DFT results

1. Ir_4 adsorbed on TMS-functionalized α-cristobalite SiO2(101) (2.4 O-TMS and 2.4 OH groups per nm²), unreacted adsorbed state: PBEsol (remark: the same calculation in r2SCAN+rVV10 missed its lab check; may include a change of the surface itself; an atom lies within the surface; rests on an intact structure that is metastable against reacting with the surface; the flat form isn't level) energy of the heaped or upright form less the flat-lying form 0.41 eV
2. monolayer WSe2 with an adsorbed Mg_6 cluster, unreacted adsorbed state: HSE06+D3(BJ)//r2SCAN+rVV10 (remark: the same calculation in r2SCAN+rVV10 missed its lab check; rests on an intact structure that is metastable against reacting with the surface) energy of the heaped or upright form less the flat-lying form 0.42 eV
3. Al_5 adsorbed on NH-for-N substituted TiN(111) (the next N layer fully replaced by NH), unreacted adsorbed state: PBEsol (remark: the same calculation in r2SCAN+rVV10 missed its lab check; an idealized termination) energy of the heaped or upright form less the flat-lying form -0.94 eV
4. Mg cluster with 4 atoms on Cu(111), unreacted adsorbed state: PBEsol (remark: the same calculation in r2SCAN+rVV10 missed its lab check) energy of the heaped or upright form less the flat-lying form 0.96 eV
5. Ta6 cluster on defective freestanding 1L-MoS2, with 1 of every 16 top-face S atoms missing, unreacted adsorbed state: HSE06+D3(BJ)//r2SCAN+rVV10 (remark: the same calculation in r2SCAN+rVV10 missed its lab check; rests on an intact structure that is metastable against reacting with the surface; the flat form isn't level) energy of the heaped or upright form less the flat-lying form -1.44 eV
6. 6-atom tantalum nucleus on the clean α-Al2O3(0001) surface, unreacted adsorbed state: PBEsol (remark: the same calculation in r2SCAN+rVV10 missed its lab check; the flat form isn't level) energy of the heaped or upright form less the flat-lying form 0.01 eV
7. a 4-atom Rh cluster on Si(111), with one CH3 on each top Si atom, unreacted with the surface: rev-vdW-DF2 (remark: the same calculation in r2SCAN+rVV10 missed its lab check; rests on an intact structure that is metastable against reacting with the surface; the flat form may be barely stable, or a saddle; the flat form isn't level) energy of the heaped or upright form less the flat-lying form -2.34 eV
8. clean GaN(10-10) surface with an adsorbed Cu_6 cluster, unreacted adsorbed state: r2SCAN+rVV10 (remark: this method missed its lab check) energy of the heaped or upright form less the flat-lying form 0.07 eV
9. Bi cluster with 6 atoms on Ru(0001), unreacted adsorbed state: RPBE (remark: the same calculation in r2SCAN+rVV10 missed its lab check; a larger cell may hold a lower, longer shape) energy of the heaped or upright form less the flat-lying form 4.30 eV
10. a 4-atom Rh cluster on bare rutile TiO2(110), unreacted with the surface: HSE06+D3(BJ)//r2SCAN+rVV10 (remark: the same calculation in r2SCAN+rVV10 missed its lab check; depends on the slab's thickness) energy of the heaped or upright form less the flat-lying form -0.10 eV
11. a 4-atom Mo cluster on bare θ-TaN(0001), ending in Ta, unreacted with the surface: PBEsol (remark: the same calculation in r2SCAN+rVV10 missed its lab check) energy of the heaped or upright form less the flat-lying form 1.75 eV
12. clean AlN(10-10) surface with an adsorbed Ir_5 cluster, unreacted adsorbed state: PBEsol (remark: the same calculation in r2SCAN+rVV10 missed its lab check; a larger cell may hold a lower, longer shape) energy of the heaped or upright form less the flat-lying form -0.33 eV
13. a 4-atom Co cluster on graphene, unreacted with the surface: r2SCAN+rVV10 (remark: this method missed its lab check) energy of the heaped or upright form less the flat-lying form -0.99 eV
14. a 6-atom Pt cluster on bare tetragonal W2N(001), of the β-Mo2N type, unreacted with the surface: PBEsol (remark: the same calculation in r2SCAN+rVV10 missed its lab check; rests on an intact structure that is metastable against reacting with the surface; the surface is metastable, as it has a lower form) energy of the heaped or upright form less the flat-lying form 2.33 eV
15. clean InP(110) surface with an adsorbed Cu_3 cluster, unreacted adsorbed state: r2SCAN+rVV10 (remark: this method missed its lab check; may include a change of the surface itself; an atom lies within the surface; rests on an intact structure that is metastable against reacting with the surface; the flat form isn't level) energy of the heaped or upright form less the flat-lying form 0.23 eV